Calculated properties

With GGA-PBEsol, we obtain for H at the coincidence interface of Cu(111) with Ta-terminated trigonal Ta2N(0001) (one solute atom per 0.72 nm², matched at 13:9 surface cells, rotated by 13.9°, Ta2N strained by -1.2% and -1.2%) (remark: the same calculation in r2SCAN missed its lab check; an idealized interface, with no sites tried inside the Ta2N; the conductor would break within itself first) a change in Griffith work of interfacial separation per solute atom (Rice-Wang, negative if embrittling), solute on the copper fracture surface of -0.23 eV.
With r²SCAN, we obtain for H at the Σ13 (31-40)[0001] STGB in hcp Ru (one solute atom per 0.83 nm²) (remark: only its sign was checked against measurements; the host has moments that may be an artifact) a solute-induced change in the work of separation per solute atom in the Rice-Wang model, solute staying where cleavage leaves it (negative = embrittling) of -0.62 eV and a ΔW_sep per unit area, no solute redistribution after cleavage of -0.12 J m-2.
Calculations on Si in place of Al at the Σ = 7 (321) symmetric tilt grain boundary (tilt axis [-111]) in CsCl-type RuAl (one solute atom per 1.00 nm²) with GGA-PBEsol (remark: not checked against measurements) yield a Rice-Wang ΔW_sep per solute, most favorable free-surface site on either side of the fracture (< 0 embrittling) of 0.25 eV.
Calculations on Ni at the coincidence interface of Ru(0001) with Ti-terminated TiN(111) (one solute atom per 1.01 nm², matched at 16:13 surface cells, rotated by 13.9°, TiN strained by 0.3% and 0.3%) with GGA-PBEsol (remark: the same calculation in r2SCAN missed its lab check; an idealized interface, with no sites tried inside the TiN; the conductor would break within itself first) yield a change in Griffith work of interfacial separation per solute atom (Rice-Wang, negative if embrittling), solute on the ruthenium fracture surface of 0.17 eV.